Simulation summary

With ωB97M-V/SMD//B3LYP-D4, we obtain for the intermediate in the aqueous cleavage of the Si-O bond of Si(NHSiH3)(OSiH3)(OH)-OSiH3 (a cluster model of silicon oxynitride) by OH⁻ (3 further explicit waters, etchant at 1 mol/L, associative path; at this point: adduct) a Wiberg bond order between the central Si and the leaving O of 0.51, an IAO charge on the central Si atom of 1.81 e and a leaving O atom charge (IAO) of -1.02 e.
With ωB97M-V/SMD//B3LYP-D4, we obtain for the second transition state in the aqueous cleavage of the Si-O bond of Si(NH2)3-OSiH3 (a cluster model of silicon oxynitride) by water (helped by H3PO4) (3 further explicit waters, etchant at 1 mol/L, associative path; at this point: H transfer) a Wiberg bond order between the central Si and the leaving O of 0.60, an IAO charge on the central Si atom of 1.78 e and a leaving O atom charge (IAO) of -1.03 e.